DFT results

CNGS (calcium niobium gallium silicate); r2SCAN meta-GGA; formation energy -2.9 eV per atom
triclinic Ca₄ZrTi₃Si₄O₂₀ [P1̄]; r2SCAN meta-GGA; bulk modulus 128 GPa
NiAs-type titanium monoarsenide (202̄1) surface; r2SCAN meta-GGA; surface energy 1.4 J/m²
antiperovskite Fe3RhN [Pm-3m], (100) surface; r2SCAN meta-GGA; surface energy 1.9 J/m²
hexagonal BaPd₃Cu₂ (202̄1) surface [P6/mmm]; r2SCAN+rVV10; work function 3.6 eV
monoclinic calcium metavanadate [C2/m]; r2SCAN meta-GGA; elongation of the equilibrium shape 1.37; flatness of the equilibrium shape 1.013; share of the equilibrium shape on its main form of face 52 %; mean surface energy of the equilibrium shape 0.50 J/m²; formation energy of a 5 nm particle -2.754 eV per atom; sphericity of the equilibrium shape 0.84
monoclinic CaPr₂Te₄ [P2/m]; r2SCAN+rVV10; volume 37 Å³ per atom
PrIrSn2 [Immm], (105) surface; r2SCAN meta-GGA; work function 4.1 eV
monoclinic La₂Co (101̄) surface [C2/m], no spin; r2SCAN+rVV10; work function 2.6 eV
SrMnO3 [Pm-3m], (211) surface; r2SCAN meta-GGA (remark: on (211), with the saddle 0.25 eV below the gas); barrier to splitting gaseous NH3 in r2SCAN 0.00 eV
triclinic Bi₃AsS₆ [P1̄], no spin; r2SCAN+rVV10; formation energy -0.3 eV per atom
trigonal Nb₂₀Ge₁₄C [P31m]; r2SCAN meta-GGA; volume 16 Å³ per atom
orthorhombic Ca₅Zr₃F₂₂ [P2₁2₁2], aluminum in an interstitial position; r2SCAN, against HSE06's band edges; defect's deepest level, from the nearer band edge 1.40 eV
cubic LiAu₇ (111) surface [Fm3̄m]; RPBE; adsorption energy of H by RPBE 0.18 eV; adsorption energy of Cl by RPBE -0.45 eV; adsorption energy of H less that of Cl by RPBE 0.63 eV
tetragonal Mn₂AlSi (112) surface [I4/mmm]; r2SCAN meta-GGA; adsorption energy of whole H2 in r2SCAN -0.13 eV
orthorhombic RbYZnTe₃ [Cmcm]; an optimally tuned hybrid (PBE-based); tuned share of exact exchange at short range 38.4 %; spread of the Wannier function that it's tuned on 3.08 Å²